According to r2SCAN+rVV10, CuInAlTe4 (P2221) has a theoretical direct band gap of 0.25 eV.
According to r2SCAN+rVV10, TiIr2O7 (Cmmm, #65) has a formation enthalpy of -1.35 eV per atom.
According to DFT (r2SCAN), GeS2 (I-42d, #122) has a ρ of 3.13 g/cm^3, a formation energy with respect to competing phases of 7 meV/atom and an E_coh of 3.66 eV per atom. In the lab, GeS2 (orthorhombic, Fdd2) shows a density of 3.01 g/cm³. In the lab, GeS2 (phase not stated) shows a cohesive energy of 3.63 eV per atom (heats of formation).
At the DFT (r2SCAN) level, CaBiGaB2O7 (Cmm2, #35) shows a formation enthalpy of -2.42 eV per atom.
According to DFT (r2SCAN), Tl2Hg3PoTe3 (P-1, #2) has an ion-clamped dielectric constant (r²SCAN) of 14.43.
According to r2SCAN+U, CrOsO4 (I41md) has a ρ of 8.13 g/cm^3, a formation energy with respect to competing phases of 7 meV/atom and an electronic DOS g(EF) of 0.22 per eV per atom.
At the r2SCAN+rVV10 level, AgBi2SbO6 (P21, #4) shows a mean atomic volume of 14.1 A^3/atom.
At the DFT (r2SCAN) level, Ba2CrMn2P2O2 (I-4m2, #119) shows a bulk modulus K of 75 GPa.
According to DFT (r2SCAN), Cr2In2C (P-3m1, #164) has a total magnetic moment per atom of 0.00 Bohr magnetons per atom.
According to HSE06+D3, ScHf(CN2)2N (P-1) has a formation enthalpy of -0.96 eV per atom.
At the DFT (r2SCAN) level, GeSi2O2 (P2221, #17) shows a formation enthalpy of -1.75 eV per atom.
At the r2SCAN+rVV10 level, Cu2TiO3(SeO3) (C2/m) shows a maximum local magnetic moment of 0.68 μ_B, a magnetisation μ0M of 0.00 T and an energy advantage of parallel spin alignment over the best alternative arrangement of -2 meV per magnetic atom.
According to DFT (r2SCAN), Ni5Fe6SiO16 (P2/m, #10) has a total magnetic moment per atom of 0.00 Bohr magnetons per atom.
According to r2SCAN+rVV10, AlPS4 (P-42c, #112) has a formation enthalpy of -0.69 eV per atom.
At the r2SCAN+U level, CuCd4O5 (P-1, #2) shows a bulk modulus K of 137 GPa.
At the diffusion Monte Carlo on cohesion (with LDA's fixed nodes) level, orthorhombic B6S shows an E_coh (DMC) of 5.92 eV per atom.
At the PBEsol+DMFT at 600 K, paramagnetic level, Sr3YCu8O16 (P-4, #81) (double counting: following, bands: pbesol, kelvin: 600) shows a paramagnetic DMFT band gap of 0.0 eV, a correlation-induced mass enhancement calculated with DMFT of 1.31, a DMFT Sommerfeld coefficient Cel/T per formula unit of 27.1 mJ/(mol K²), a DMFT long-time local moment along one axis in the paramagnetic state, maximum over sites of 0.14 μ_B and a largest DMFT instantaneous on-site magnetic moment (z component) of 0.83 μ_B.
According to r2SCAN+U, Cu2CoScO5 (C2/m) has a theoretical band gap of 0.00 eV.
At the DFT (r2SCAN) level, NiFeSe4 (P2/m, #10) shows a shear modulus G of 67 GPa and an E of 162 GPa.
According to DFT (r2SCAN), Nb5VS8 (Pmna, #53) has a formation enthalpy of -1.30 eV per atom.
At the DFT (r2SCAN) level, the Zr4IrSi4(111) surface (C2/m, #12) shows a surface formation energy of 2.17 J/m^2.
At the r2SCAN+rVV10 level, Cu3VS3 (Cmm2) (remark: the magnetic order is undecided) shows a total magnetic moment per atom of 0.05 Bohr magnetons per atom.
According to DFT (r2SCAN), the (001) surface of Cs3Na2SiP3 (Cmce) has a valence band maximum below the vacuum level of 1.33 eV.
At the DFT (r2SCAN) level, Ti2NbAl2 (Imm2) shows a ρ of 4.85 g/cm^3, a formation energy with respect to competing phases of 57 meV/atom, an E_coh of 4.94 eV per atom and an electronic DOS g(EF) of 0.56 per eV per atom.